Computed values

scandium and phosphorus co-doped Hf$_{0.5}$Zr$_{0.5}$O$_2$, antipolar orthorhombic phase (Pbca), at 9.38% and 9.38% of cation sites, respectively, stress-free, Hf$_{13}$Zr$_{13}$Sc$_3$P$_3$O$_{64}$ SQS supercell, one configuration; LDA (remark: not checked against measurements); energy difference from the polar Pca2_1 phase, E − E(Pca2_1): 47.4 meV per formula unit
α-cristobalite SiO$_2$(101) surface with 4.9 single silanols/nm², etch step (*CH2)2(*O)SiF + H2O(g) → (*CH2)2SiF(OH) + *OH (H2O breaking the Si-O back bond; CH2 in place of two of the site's O neighbours), periodic slab with a lateral area of 1.63 nm²; r2SCAN+rVV10; Si-O distance at the transition state (a bond that the reaction forms): 1.83 Å; O-H distance at the transition state (a bond that the reaction forms): 1.31 Å; scissile O–H bond length in the transition structure: 1.13 Å; scissile Si–O bond length in the transition structure: 2.03 Å; lower-bound value of the transition structure's imaginary frequency: 725 cm-1
AbbA AcB-stacked SnSSe/GaSe heterobilayer with SnSSe on top, ordered Se-Sn-S from the bottom, stacking sequence read from the bottom up, capital letters denote anions, lattice-matched by strain; rev-vdW-DF2 (remark: not checked against measurements; sensitive to the choice of valence shells); energy with respect to the AbbA BaC stacking configuration: 71.77 meV per unit cell; interlayer distance between facing atomic planes: 3.817 Å
AlAs (F-43m) with Mg on 1.56% of the Al sites (3.4×10²⁰ cm⁻³), periodic array of neutral dopants, at the undoped r2SCAN lattice, no spin-orbit coupling; r2SCAN (remark: not checked against measurements); VBM shift upon doping, with host-core alignment: 0.056 eV; valence-band-edge spectral weight after doping: 90 %; VBM weight on Mg: 0.7 %; ΔE$_C$ on doping (host-core aligned): 0.025 eV; unfolded spectral weight of the conduction band minimum: 99 %; Mg share of the CB edge: 0.2 %